DFT results

We ran B2GP-PLYP-D3(BJ)//ωB97X-D3(BJ) on gaseous SnMe3(SMe) (name: (methanethiolato)trimethyltin) (remark: not checked against measurements) and found that its IP_vert is 8.32 eV and its IE_ad is 8.00 eV. We ran ωB97M-V//ωB97X-D3(BJ) on gaseous HOCl (name: hypochlorous acid) and found that its Cl-centred 3p character of the orbital holding the additional electron in the fragmented anion is 98 % and its square root of the mean-square radius of the fragmented anion's excess-electron orbital is 1.2 angstrom. When the reaction N-GaMe2* + NH3 → N-GaMe(NH2)* + CH4 (co-reactant's ligand exchange; following N-H* + GaMe3 → N-GaMe2* + CH4; the grafted Ga is bonded to one N and one NH2 of the surface) on GaN(101̄0) with Ga-NH₂ and N-H surface groups, one on each top Ga and N atom (0.99 nm² supercell) is calculated with r²SCAN+rVV10 (remark: this method missed its lab check on barriers), the forward reaction barrier from the adsorbed state is 2.04 eV, the saddle-point energy relative to the separated reactants is 1.56 eV and the activation energy of the reverse reaction starting from the adsorbed products is 1.92 eV. We ran CCSD(T)//ωB97X-D3(BJ) on gaseous MoO(Me-amd) (name: (N,N'-dimethylacetamidinato)oxomolybdenum) (remark: not checked against measurements; a ground state's spin is unsure; spin-contaminated) and found that its adiabatic EA is 0.37 eV and its vertical detachment energy of the anion is 0.39 eV.